crystal, symmetry, system, theory, remark, result
monoclinic ZrO2, -, "N on the O site (N_O), threefold-coordinated O site, -1 charge state, free-carrier scattering neglected, directionally averaged", PBEsol (partly with r²SCAN force constants) + T-matrix and Boltzmann transport, the same calculation in r2SCAN missed its lab check on dopants that give free carriers; the defect's scattering is probably a little low; the host's anharmonic force constants fit less well than usual, n_defect for a 10% reduction in κL at 300 K 5.8e+20 cm^-3
AuCu3-type LuPd3, -, geometry optimized at the r²SCAN level, PBEsol + Boltzmann transport with a constant mean free path, the same calculation in r2SCAN missed its lab check, "ordinary RH at 295 K (low-field limit, negative if electron-like) 2.96 ×10⁻¹⁰ m³/C"
amorphous HfO2 surface with OH at an areal density of 6.7 nm⁻², -, "N atom (bonded to 2 C) of intact adsorbed 1,2,4-triazole, 0.84 nm⁻² coverage", r²SCAN on r²SCAN+rVV10 geometries, "one small patch, and a learned potential made the glass", "Bader atomic charge q(N) in the electronic ground state -1.26 e; Bader charge on N in the core-hole state, including the charge of the hole -1.12 e; change in adsorbate Bader electron population from the ground state to the core-hole state (overestimates electron transfer) 0.14"
Ru, "P6_3/mmc, No. 194", "unsupported nanowire of diameter 0.8 nm with its axis along [2-1-10], made, 10 atoms/cell, 300 K, I ∥ wire axis", RPBE on rescaled r²SCAN geometries, not checked against measurements; functionals differ widely on its moments, ballistic conductance 9.31 G₀; area-specific ballistic conductance G_bal/A 1.41 ×10¹⁵ S/m²; ratio of ballistic conductance per cross-sectional area to that of the bulk 0.985; CRTA conductivity divided by the bulk value at identical τ 0.494